## 4H-SiC, defect pair of C-site Cl and Si-site vanadium, on the hexagonal site of C and the hexagonal site of Si, net spin 2 μB at charge 0 and 3 μB at charge -1, in a metastable form at charge 0
DD-r2SCAN results
remark: the spin is unsure; depends on the cell's size; such values missed their lab check
vertical emission energy for recombination of a conduction band electron with the defect in charge state 0: 0.16 eV
E_opt (vertical), electron photoionization to the conduction band from charge -1: 1.07 eV
vertical emission energy for radiative capture of a hole by the defect in charge state -1: 2.43 eV
vertical absorption energy for exciting a valence band electron to the defect at charge 0: 3.34 eV

## monoclinic ZrO2, Sn_{Zr} center, net spin 0 μB at charge 0 and 1 μB at charge -1
DD-r2SCAN results
remark: one charge is never the lowest (negative U); the host also self-traps holes; such values missed their lab check
vertical emission energy for radiative capture of a hole by the defect in charge state -1: 3.78 eV

## InP, Rh_{In} center, net spin 0 μB at charge +2 and 1 μB at charge +1
HISS results
remark: such values missed their lab check
vertical emission energy for recombination of a conduction band electron with the defect in charge state +2: 1.36 eV
vertical absorption energy for exciting a valence band electron to the defect at charge +2: 0.36 eV

## hexagonal La2O3 (P-3m1, #164), C_{O} center, net spin 0 μB at charge +6 and 1 μB at charge +5, in a metastable form at charge +5
HISS results
remark: it has rearranged away from the named sites; one charge is never the lowest (negative U); an unsure charge correction; the host also self-traps holes; such values missed their lab check
vertical emission energy for radiative capture of a hole by the defect in charge state +5: 2.42 eV
vertical absorption energy for exciting a valence band electron to the defect at charge +6: 4.86 eV

## cubic Y2O3 (Ia-3), Mn on Y's site, on the Y site with 6 O neighbours at a mean 2.28 Å, net spin 3 μB at charge +1 and 4 μB at charge 0
DD-r2SCAN results
remark: the host also self-traps holes; such values missed their lab check
vertical emission energy for radiative capture of a hole by the defect in charge state 0: 0.88 eV
vertical absorption energy for exciting a valence band electron to the defect at charge +1: 4.09 eV

## C (Fd-3m, #227), (Be_{C} + v_{C}) complex, net spin 1 μB at charge +1 and 0 μB at charge 0
HISS results
remark: such values missed their lab check
vertical emission energy for recombination of a conduction band electron with the defect in charge state +1: 5.58 eV
vertical absorption energy for exciting a valence band electron to the defect at charge +1: 0.44 eV

## alpha-quartz SiO2 (P3221, #154), (B_{Si} + Ge_{Si}) complex, net spin 1 μB at charge -2 and 0 μB at charge -3, in a metastable form at charge -2
DD-r2SCAN results
remark: it has rearranged away from the named sites; one charge is never the lowest (negative U); the pair isn't bound at some charges; an unsure charge correction; such values missed their lab check
vertical emission energy for recombination of a conduction band electron with the defect in charge state -2: 1.84 eV
E_opt (vertical), electron photoionization to the conduction band from charge -3: 4.91 eV
vertical emission energy for radiative capture of a hole by the defect in charge state -3: 5.67 eV
vertical absorption energy for exciting a valence band electron to the defect at charge -2: 8.74 eV

## monoclinic HfO2 (P21/c), vacancy of Hf next to a vacancy of O, on the O site with 3 Hf neighbours at a mean 2.08 Å, net spin 0 μB at charge -2 and 1 μB at charge -3, in a metastable form at charge -3
DD-r2SCAN results
remark: the host also self-traps holes; such values missed their lab check
vertical emission energy for radiative capture of a hole by the defect in charge state -3: 4.14 eV

## alpha-Al2O3 (R-3c), Y on Al's site next to a vacancy of O, net spin 0 μB at charge 0 and 1 μB at charge -1
HISS results
remark: such values missed their lab check
vertical emission energy for recombination of a conduction band electron with the defect in charge state 0: 0.44 eV
E_opt (vertical), electron photoionization to the conduction band from charge -1: 3.11 eV
vertical emission energy for radiative capture of a hole by the defect in charge state -1: 6.34 eV
vertical absorption energy for exciting a valence band electron to the defect at charge 0: 9.00 eV

## AlN, Cr_{Al} center, net spin 2 μB at charge +1 and 3 μB at charge 0
DD-r2SCAN results
remark: such values missed their lab check
vertical emission energy for recombination of a conduction band electron with the defect in charge state +1: 2.93 eV
E_opt (vertical), electron photoionization to the conduction band from charge 0: 4.81 eV
vertical emission energy for radiative capture of a hole by the defect in charge state 0: 1.83 eV
vertical absorption energy for exciting a valence band electron to the defect at charge +1: 3.72 eV

## β-Si3N4 (P63/m, #176), (Si_{N} + H_{i}) complex, on the N site with 3 Si neighbours at a mean 1.73 Å, net spin 0 μB at charge +2 and 1 μB at charge +1, in a metastable form at charge +1
HISS results
remark: one charge is never the lowest (negative U); the pair isn't bound at some charges; such values missed their lab check
vertical emission energy for recombination of a conduction band electron with the defect in charge state +2: 1.94 eV
E_opt (vertical), electron photoionization to the conduction band from charge +1: 4.71 eV
vertical emission energy for radiative capture of a hole by the defect in charge state +1: 1.91 eV
vertical absorption energy for exciting a valence band electron to the defect at charge +2: 4.68 eV

## Si, (Se_{Si} + Te_{Si}) complex, net spin 1 μB at charge +1 and 0 μB at charge 0
DD-r2SCAN results
remark: depends on the cell's size; such values missed their lab check
vertical emission energy for recombination of a conduction band electron with the defect in charge state +1: 0.13 eV
E_opt (vertical), electron photoionization to the conduction band from charge 0: 0.16 eV
vertical emission energy for radiative capture of a hole by the defect in charge state 0: 0.99 eV
vertical absorption energy for exciting a valence band electron to the defect at charge +1: 1.02 eV

## β-Ga2O3 (C2/m, #12), Se_{O} center, on the O site with 3 Ga neighbours at a mean 1.91 Å, net spin 1 μB at charge +3 and 0 μB at charge +2
HISS results
remark: one charge is never the lowest (negative U); such values missed their lab check
vertical emission energy for recombination of a conduction band electron with the defect in charge state +3: 2.81 eV
E_opt (vertical), electron photoionization to the conduction band from charge +2: 5.29 eV

## wurtzite GaN (P63mc), B on Ga's site next to Li on Ga's site, net spin 1 μB at charge +1 and 0 μB at charge 0, in a metastable form at charge +1
DD-r2SCAN results
remark: the same atoms are lower as another defect; such values missed their lab check
vertical emission energy for recombination of a conduction band electron with the defect in charge state +1: 2.30 eV
vertical absorption energy for exciting a valence band electron to the defect at charge +1: 1.40 eV

## HfZrO4 (Pc), Al on Hf's site, net spin 1 μB at charge 0 and 0 μB at charge -1
DD-r2SCAN results
remark: the same atoms are lower as another defect; the host also self-traps holes; such values missed their lab check
vertical emission energy for radiative capture of a hole by the defect in charge state -1: 0.13 eV
vertical absorption energy for exciting a valence band electron to the defect at charge 0: 3.03 eV

## wurtzite ZnO (P63mc), Ag on Zn's site next to a vacancy of Zn, net spin 2 μB at charge +1 and 1 μB at charge 0
DD-r2SCAN results
remark: the spin is unsure; such values missed their lab check
vertical emission energy for recombination of a conduction band electron with the defect in charge state +1: 1.94 eV
E_opt (vertical), electron photoionization to the conduction band from charge 0: 3.33 eV
vertical absorption energy for exciting a valence band electron to the defect at charge +1: 1.41 eV

## GaAs, (As_{Ga} + H_{i}) complex, net spin 0 μB at charge +1 and 1 μB at charge 0, in a metastable form at charge +1
HISS results
remark: one charge is never the lowest (negative U); such values missed their lab check
vertical emission energy for recombination of a conduction band electron with the defect in charge state +1: 0.76 eV
E_opt (vertical), electron photoionization to the conduction band from charge 0: 1.06 eV
vertical emission energy for radiative capture of a hole by the defect in charge state 0: 0.66 eV
vertical absorption energy for exciting a valence band electron to the defect at charge +1: 0.96 eV

## ZnSe, As_{Se} center, net spin 1 μB at charge 0 and 0 μB at charge -1
r²SCAN results
remark: such energies were too low in their lab check
vertical emission energy for recombination of a conduction band electron with the defect in charge state 0: 1.35 eV
vertical absorption energy for exciting a valence band electron to the defect at charge 0: 0.53 eV

## GaP, Nb_{Ga} center, net spin 2 μB at charge 0 and 1 μB at charge -1
DD-r2SCAN results
remark: the spin is unsure; such values missed their lab check
vertical emission energy for recombination of a conduction band electron with the defect in charge state 0: 0.07 eV
E_opt (vertical), electron photoionization to the conduction band from charge -1: 0.23 eV
vertical emission energy for radiative capture of a hole by the defect in charge state -1: 2.12 eV
vertical absorption energy for exciting a valence band electron to the defect at charge 0: 2.29 eV

## anatase TiO2 (I41/amd, #141), N_{O} center, net spin 1 μB at charge +2 and 0 μB at charge +1, in a metastable form at charge +1
DD-r2SCAN results
remark: one charge is never the lowest (negative U); it has rearranged away from the named sites; a lower electronic state was found; the host also self-traps holes; such values missed their lab check
vertical emission energy for radiative capture of a hole by the defect in charge state +1: 1.66 eV

## rhombohedral perovskite LaAlO3, v_{La} center, net spin 5 μB at charge +2 and 4 μB at charge +1
DD-r2SCAN results
remark: such values missed their lab check
vertical emission energy for recombination of a conduction band electron with the defect in charge state +2: 4.38 eV
vertical absorption energy for exciting a valence band electron to the defect at charge +2: 1.86 eV

## InGaZnO4 (P2/m), Li on Zn's site next to N on O's site, with its cations ordered, on the O site with 2 Ga + 2 Zn neighbours at a mean 2.03 Å, net spin 2 μB at charge +2 and 1 μB at charge +1, in a metastable form at charge +1
HISS results
remark: one charge is never the lowest (negative U); such values missed their lab check
vertical emission energy for recombination of a conduction band electron with the defect in charge state +2: 0.58 eV
E_opt (vertical), electron photoionization to the conduction band from charge +1: 3.90 eV
vertical emission energy for radiative capture of a hole by the defect in charge state +1: 0.15 eV
vertical absorption energy for exciting a valence band electron to the defect at charge +2: 3.46 eV